First-principles data

- parallel-stacked WS2/MoS2/WS2 sandwich structure (AbA BcB AbA), atomic planes listed from the bottom, A/B/C for anions, layers strained to share one in-plane unit cell: DFT (LDA) (remark: not checked against measurements) lattice constant a 3.127 angstrom, electrostatic potential step Δφ across the slab (vacuum above minus below) 0.0 mV, OOP 2D polarization (positive when pointing up) 0.000 pC/m
- cyclo-C(C)CCHCHCH adsorption structure on Rh(211): rev-vdW-DF2 net Bader charge of the adsorbate -0.68 e, work function shift on adsorption at 1 adsorbate per 1.07 nm² -0.51 eV, highest harmonic vibrational frequency of the adsorbate 3096 cm^-1
- clean Ru(0001) vs. amorphous HfO2 with 6.7 OH/nm², initial uptake of tricarbonyl(trimethylenemethane)ruthenium after the inhibitor bis(dimethylamino)dimethylsilane (100 Pa; a full layer wherever it stays), gas-phase precursor at a pressure of 10 Pa: transition-state theory on rev-vdW-DF2//r2SCAN+rVV10 (no better than guessing on published processes) (remark: this method missed its lab check on sticking probabilities; first steps on ideal surfaces, not a film's selectivity; one patch of a glass that a learned potential made; this approach missed its lab check on selectivity; uptake on HfO2 may be too high; uptake on Ru(0001) may be too high) log10 of the ratio of the uptake rate on Ru(0001) to that on HfO2 at 150 °C 12.7, log10 of the ratio of the uptake rate on Ru(0001) to that on HfO2 at 250 °C 10.1, log10 of the ratio of the uptake rate on Ru(0001) to that on HfO2 at 350 °C 8.4
- gas-phase OH⁺ formation via e⁻ + RhO(OH) → RhO + OH⁺ + 2e⁻: B2GP-PLYP-D3(BJ)//ωB97X-D3(BJ) (remark: not checked against measurements) 0 K thermochemical limit for the reaction 15.99 eV
- non-crystalline Nb2O5, one Ar atom, deepest energy well in a single cell, centered 2.73 Å from the closest atom of the undisturbed matrix, with a closest contact of 2.88 Å between Ar and O: r2SCAN+rVV10 (remark: not checked against measurements; a learned potential made the glass) incorporation energy E_inc (free-gas reference, negative means bound) 0.05 eV, zero-point correction to the dissolution energy 0.02 eV
- amorphous SiO2 with a surface OH density of 4.1 nm⁻², surface O atom (bonded to Si, and to In of the adsorbate; 0.4 Å below the adsorbate-free surface's top heavy atom; one of 2 alike) beside the adsorbed product of the step O-H* + O-InMe2* → (O)2InMe* + CH4 (earlier: InMe3 binds at O-H and loses Me as CH4), adsorbate coverage of 0.69 per nm²: r2SCAN ΔSCF on r2SCAN+rVV10 geometries (remark: its lab check passed, but had no case like this; one small patch, and a learned potential made the glass; the surface is metastable, as it has a lower form; the product may have lower forms) binding energy E_b of the oxygen 1s level with respect to the vacuum level of the surface without adsorbates (calibrated to one measured line) 536.69 eV, ΔBE(O 1s) vs. the substrate peak -1.51 eV, O 1s CLS in the initial-state approximation, relative to the substrate peak -1.01 eV, relaxation contribution to the O 1s chemical shift with respect to the substrate peak -0.50 eV
- wurtzite GaN (P63mc), Co on Ga's site, in its lowest form at each charge: hybrid DFT (HSE06) (remark: not checked against measurements) change in defect formation energy at -1.5% volumetric strain under hydrostatic deformation, charge state 0 -1 meV, change in defect formation energy at +1.5% volumetric strain under hydrostatic deformation, charge state 0 1 meV, formation energy at -2% (001) biaxial strain relative to the unstrained crystal, q = 0 -8 meV, formation energy at +2% (001) biaxial strain relative to the unstrained crystal, q = 0 -12 meV, E_form(ε = -1%) − E_form(ε = 0), uniaxial σ ∥ [100], q = 0, lowest-energy orientation -9 meV, E_form(ε = +1%) − E_form(ε = 0), uniaxial σ ∥ [100], q = 0, lowest-energy orientation -6 meV
- gas-phase reaction cyclo[CH2CH2CH2CH2CH2] → cyclo[CH2CH2CH2CH2CH] + H: a collision-limit estimate on PBE0-D3(BJ) with Lindemann falloff (remark: not checked against measurements) log10 of the upper-bound rate coefficient in s⁻¹ (300 °C, 100 Pa N2 buffer gas) -17.0
- amorphous Al2O3 with 7.2 × 10¹⁴ F atoms/cm², reaction F* + HfCl4 → Cl* + HfFCl3, surface cell area 1.11 nm², p = 10 Pa: transition-state theory on ωB97M-V//r2SCAN+rVV10 (remark: r2SCAN+rVV10 missed its lab check on sticking probabilities; a higher saddle may lie on the way; a lower path may exist; one patch of a glass that a learned potential made; other bonds change too; the saddle may be that of another motion; the slab has a lower form; with estimated vibrations) base-10 logarithm of the reverse rate coefficient in s⁻¹ at 250 °C 3.9, log10 of the reaction probability at 250 °C -0.1
- interstitial oxygen just below the aluminum (111) surface, most stable subsurface site within 2.15 Å of the surface, 2.0 O per nm²: RPBE on rescaled rev-vdW-DF2 geometries (remark: the same calculation in rev-vdW-DF2 missed its lab check on pure metals) absorption energy (μ_O = E(H2O) − E(H2), gas-phase references, exothermic negative) -0.72 eV, energy relative to adsorbed O 0.86 eV
- AlCl3/hydroxylated bixbyite In2O3(111), bridging OH density 3.4 nm⁻², coverage 0.56 per nm², reacted: split into AlCl2 (on O) and Cl (on In), 1 Al-Cl bond opened: rev-vdW-DF2//r2SCAN+rVV10 (remark: not checked against measurements; counts from the monomer, though the vapour can be largely dimers; other products may be lower) adsorption energy with surface reaction, referenced to the gas-phase molecule (exothermic negative) -3.26 eV
- Mg-doped polar orthorhombic HfO2 (Pca2₁) with Mg on 3.12% of cation sites and charge-compensating vacancies on 1.56% of O sites, fully relaxed, one Hf31MgO63 SQS, uniform shift-across (SA) switching path through Pbcm, O passing through the cation planes: DFT (r2SCAN) (remark: the same calculation in r2SCAN+rVV10 missed its lab check; real films switch at far lower fields) intrinsic coercive field from the maximum slope of the switching path, forward 18.0 MV/cm, intrinsic coercive field from the maximum slope of the switching path, backward 18.0 MV/cm
- reaction NiI* → Ni* + I* on Ni-terminated δ-Ni2Si(100) (axes b < a < c): optB88-vdW//rev-vdW-DF2 (remark: this method puts whole depositions too far uphill) energy of reaction with all species adsorbed separately 0.15 eV
- Cs adatom on free-standing DV-graphene with 4 rim C atoms exchanged for N: r2SCAN+rVV10 (remark: not checked against measurements) energy barrier for passing through the monolayer from the landing site 8.32 eV
- tetragonal perovskite barium metatitanate, Mo_Ti center, best-case growth conditions for incorporation, μ_Mo = 0 eV and μ_Ti = -3.85 eV with the elemental standard states as zero: r2SCAN with HSE06 band edges (remark: the perfect host is probably unstable at 0 K; not checked against measurements) defect formation energy at the valence band maximum (q = +2) -5.15 eV, defect formation energy at the valence band maximum (q = 0) 0.11 eV, defect formation energy at the valence band maximum (q = -1) 2.82 eV, formation energy with the Fermi level at midgap -1.84 eV
- bare W(110), N atom (bonded to 2 C and Hf, and to W of the surface; one of 3 alike) of intact adsorbed HfCp(NMe2)3, coverage 0.88 per nm²: r2SCAN+rVV10 minimum bond distance r_min(N–C) 1.46 angstrom, longest N-C bond distance 1.47 angstrom, length of the N–Hf bond 2.21 angstrom, N–W bond length to the surface 2.28 angstrom, height h above the top non-H atom of the adsorbate-free slab 2.4 angstrom
- freestanding Hf0.5Zr0.5O2 membrane with (011) faces and 8 cation layers, derived from the polar oIII polymorph (Pca2_1), c-axis polarization, alternating hafnium and zirconium planes, HCl uptake of 1 per 37 Å² per side: LDA on r2SCAN+rVV10 geometries (remark: not checked against measurements; includes the effect of the field from its faces' net charge; it may have no barrier to the lower form; only metastable) surface excess energy per unit area relative to the parent crystal and gaseous HCl at 0 K, averaged over both sides 0.900 J/m^2, relative energy (references: bulk monoclinic P21/c and free HCl, 0 K) 306.6 meV per cation
- the gas-phase dissociation SiHBrI⁺ → SiBrI + H⁺: ωB97M-V//ωB97X-D3(BJ) (remark: not checked against measurements) 0 K dissociation energy 7.96 eV
- amorphous Si3N4 with 4.3 NH2 and 4.3 NH per nm², reaction Zr(NMe2)4 → ZrC8H24N4* (in which the surface's N-Si bond parts; Zr(NMe2)4 = tetrakis(dimethylamido)zirconium), 1.16 nm² cell: r2SCAN+rVV10 (remark: not checked against measurements; its edge-sharing tetrahedra may be unusually reactive; one patch of a glass that a learned potential made; other bonds change too; the slab has a lower form) ΔE, separated reactants → adsorbed products, annealed surface -2.03 eV
- amorphous InGaZnO4 (a-InGaZnO4), O atom (bonded to 2 In and 1 Ga at 1.92 to 2.12 Å), defect-free, melt-quenched sample 6: DFT (r2SCAN) (remark: such values missed their lab check; a learned potential made the glass) ¹⁷O C_Q 5.34 MHz, electric-field-gradient (EFG) asymmetry η 0.13
- gas-phase dissociation GaCl2(OtBu)⁻ → GaCl2 + OtBu⁻: ωB97M-V//ωB97X-D3(BJ) (remark: not checked against measurements) 0 K dissociation energy 3.43 eV
- dissociative attachment process e + CH2I → H⁻ + CHI in the gas phase: CCSD(T)//ωB97X-D3(BJ) (remark: not checked against measurements; a ground state's spin is unsure; spin-contaminated) 0 K thermochemical limit for the reaction 3.67 eV
- gallium–lutetium neutral-atom pair in isolation, lowest-energy state found, μ > 0 for Lu(δ+) polarity: scalar-relativistic r2SCAN electric dipole moment μ(r = 1.4 Å) 6.37 D, electric dipole moment μ(r = 1.5 Å) 2.74 D, electric dipole moment μ(r = 1.6 Å) 2.67 D, electric dipole moment μ(r = 1.8 Å) 2.72 D, electric dipole moment μ(r = 2 Å) 0.92 D, electric dipole moment μ(r = 2.2 Å) 1.46 D
- solid Ga(py)I3, molecular solid crystallizing in P-1, primitive cell containing 2 formula units: rev-vdW-DF2 mean Ga-I bond length 2.553 angstrom, mean Ga-N bond length 2.030 angstrom, shortest intermolecular d(I···C) 3.58 angstrom, shortest intermolecular d(I···H) 3.05 angstrom, shortest intermolecular d(I···I) 4.01 angstrom